Crystal & System & Method & Remark & Reaction barrier from the adsorbed state [eV] & E$_{TS}$ − E(separated reactants) [eV] \\
\hline
bare Co(0001) & reaction EtOH → C2H5O* + H* (by C-H scission; EtOH = ethanol), 0.84 nm² cell & RPBE//r²SCAN+rVV10 & r2SCAN+rVV10 missed its lab check on barriers & 1.17 & 1.26 \\